DFT results

formula & system & functional & remark & Fermi contact coupling A$_{iso}$ of ¹⁷O [MHz] & principal ¹⁷O HFCC (smallest in magnitude) [MHz] & ¹⁷O hyperfine principal value (intermediate in magnitude) [MHz] & ¹⁷O hyperfine principal value (largest in magnitude) [MHz] \\
\hline
amorphous InGaZnO$_{4}$ with a low mass density of 5.53 g cm⁻³ & O atom (neighbours Ga at 1.87 Å (which has 3 O), Ga at 1.89 Å (4 O), In at 2.06 Å (6 O); 2.97 Å from the defect) at an O vacancy (charge +1; the missing O was bonded to 3 In and 1 Ga; nearest metals Ga at 1.8 Å, In at 2.3 Å, In at 2.5 Å, In at 2.7 Å and Ga at 3.3 Å) & HSE06 on r2SCAN geometries & not checked against measurements; a learned potential made the glass; this form is never the stable one in HSE06 & -32.0 & -21.9 & -22.4 & -51.9 \\
amorphous indium gallium oxide with an atomic In:Ga ratio of 1:2 & O atom (neighbours Ga at 1.83 Å (which has 4 O), Ga at 1.87 Å (3 O), Ga at 1.92 Å (4 O); 3.03 Å from the defect) at an O vacancy (charge +1; the missing O was bonded to 2 In and 2 Ga; nearest metals Ga at 1.8 Å, In at 2.1 Å, In at 2.2 Å, Ga at 2.5 Å and Ga at 3.8 Å) & DFT (r2SCAN) & not checked against measurements; a learned potential made the glass; this form is never the stable one in HSE06 & -38.2 & -23.1 & -23.3 & -68.1 \\
amorphous mixed oxide of indium, gallium and zinc in the atomic proportions 2:3:1 & O atom (neighbours Ga at 1.83 Å (which has 4 O), Ga at 1.84 Å (3 O), Zn at 1.96 Å (4 O); 2.39 Å from the defect) at an O vacancy (charge +1; the missing O was bonded to 2 In and 1 Ga; nearest metals Ga at 1.6 Å, In at 2.5 Å, In at 2.6 Å, Zn at 2.9 Å and Ga at 2.9 Å) & DFT (r2SCAN) & not checked against measurements; a learned potential made the glass; this form is never the stable one in HSE06 & -89.0 & -79.0 & -80.0 & -106 \\
amorphous In-Ga-Zn oxide (In:Ga:Zn = 1:4:1) & O atom (neighbours Ga at 1.83 Å (which has 5 O), Zn at 1.94 Å (4 O), Zn at 2.04 Å (5 O); 2.35 Å from the defect) at an O vacancy holding two H (charge +1; as two H on metals; the missing O was bonded to 3 Ga and 1 Zn; nearest metals Ga at 1.8 Å, Ga at 2.0 Å, Ga at 2.4 Å, Zn at 2.5 Å and Ga at 3.5 Å) & HSE06 on r2SCAN geometries & a learned potential made the glass; the structure isn't a minimum in HSE06; this form is never the stable one in HSE06 & -25.3 & -14.2 & -14.3 & -47.6 \\
amorphous gallium zinc oxide with an atomic Ga:Zn ratio of 1:2 & O atom (neighbours Ga at 1.87 Å (which has 4 O), Zn at 2.01 Å (4 O), Zn at 2.03 Å (5 O), Zn at 2.36 Å (4 O); 2.66 Å from the defect) at interstitial H (charge 0; as H on metal; nearest metals Zn at 1.6 Å, Zn at 1.7 Å, Ga at 2.6 Å, Zn at 2.7 Å and Zn at 2.9 Å) & LAK on r2SCAN geometries & a learned potential made the glass; the structure isn't a minimum in HSE06; this form is never the stable one in HSE06 & -21.4 & -8.3 & -8.5 & -47.2 \\
amorphous In-Zn oxide (In:Zn = 1:1) & O atom (neighbours Zn at 2.03 Å (which has 4 O), In at 2.17 Å (5 O), In at 2.31 Å (4 O), In at 2.49 Å (5 O); 3.02 Å from the defect) at an O vacancy (charge +1; the missing O was bonded to 2 In and 1 Zn; nearest metals In at 2.0 Å, Zn at 2.1 Å, In at 2.3 Å, In at 3.1 Å and Zn at 3.8 Å) & DFT (r2SCAN) & not checked against measurements; a learned potential made the glass; it may ionize in a larger cell; this form is never the stable one in HSE06 & -62.1 & -51.4 & -51.5 & -83.5 \\
amorphous mixed oxide of indium, gallium and zinc in the atomic proportions 1:3:2 & O atom (neighbours Ga at 1.89 Å (which has 4 O), Ga at 1.94 Å (4 O), In at 2.18 Å (5 O), Zn at 2.28 Å (4 O); 2.11 Å from the defect) at an O vacancy (charge +1; the missing O was bonded to 1 In, 1 Ga and 1 Zn; nearest metals Zn at 1.7 Å, Ga at 1.9 Å, In at 2.6 Å, Ga at 3.0 Å and Ga at 3.0 Å) & DFT (r2SCAN) & not checked against measurements; a learned potential made the glass; this form is never the stable one in HSE06 & -74.4 & -66.5 & -66.8 & -89.8 \\
amorphous mixed oxide of indium, gallium and zinc in the atomic proportions 1:1:2 & O atom (neighbours Zn at 1.88 Å (which has 3 O), Zn at 1.95 Å (4 O), In at 2.17 Å (6 O); H at 2.28 Å; 2.28 Å from the defect) with the most spin in its sphere at interstitial H (charge 0; as H on metal; nearest metals Zn at 1.7 Å, Zn at 2.0 Å, Ga at 2.6 Å, Ga at 3.3 Å and In at 3.3 Å) & HSE06 on r2SCAN geometries & a learned potential made the glass; the structure isn't a minimum in HSE06; this form is never the stable one in HSE06 & -23.0 & 32.0 & 33.0 & -135 \\